Computed values

Q: What does r2SCAN+rVV10 give for ordered Hf0.5Zr0.5S2 in C2/m?
A: The me*[010] is 0.40 m0, the electron effective mass along a direction 6° from [001] is 0.47 m0 and the electron eff. mass (6° off the (100) normal) is 0.85 m0.